Computed values

Q: What does AM05 give for ordered Ge<sub>0.25</sub>Si<sub>0.75</sub>O<sub>2</sub> (space group C2) (+2.4% uniaxial strain along [010])?
A: The theoretical energy gap is 4.5 eV.